We ran r2SCAN meta-GGA on the (010) facet of Ba2Cu2HfS5 (C2/m, monoclinic) (slab thickness = 3.9 Å) and found that its specific surface energy is 0.47 J/m^2.
We ran DFT (PBEsol) on a neutral manganese-on-iridium antisite in Mn2IrAl (F-43m, cubic) (32-atom supercell) (remark: doubtful) and found that its DOS near E_F (about ±0.4 eV) is 0.572 states/eV per atom, its spin polarization near the Fermi level is 80.24 %, its total magnetization of the cell is 14.01 μB and its maximum spin magnetic moment on a single atom is 2.866 μB.
We ran DFT (PBEsol) on KGeO6I (P312, trigonal) and found that its calculated bandgap is 2.69 eV.
When ordered AlP0.8Sb0.2 (I-4, tetragonal) is calculated with r2SCAN+rVV10, the calculated direct gap E_g,dir is 1.957 eV.